Simulation summary

Formula; Symmetry; Case; Method; Remark; Surface energy [J m⁻²]
Mg₂Pt₃O₈ (0001) surface; R3̄m; t_film = 14.5 Å; MACE-MPA-0+D3(BJ) (machine-learned potential); -; 1.00
Bi₂Sb₂Se₃Te₃ (010) surface; Cm; t_film = 4.2 Å; PBE+D3; doubtful: it includes the strain energy of another functional's geometry; 0.31
scheelite LaNbO₄ (001) surface; -; t_film = 8.6 Å; GGA-PBEsol; -; 0.74
WP (110) surface; I4₁md; t_film = 4.5 Å; GGA-PBEsol; -; 2.07
K₄ZnP₂ (112̄0) surface; R3̄m; t_film = 8.4 Å; r2SCAN meta-GGA; -; 0.36
cubic ScN (001) surface; -; t_film = 4.5 Å; GGA-PBEsol; -; 1.33
HfWTe₈ (100) surface; P422; t_film = 6.6 Å; GGA-PBE; -; 0.13
Zn₄S₂SeTe (010) surface; Cm; t_film = 4.0 Å; DFT-LDA; doubtful: it includes the strain energy of another functional's geometry; 0.41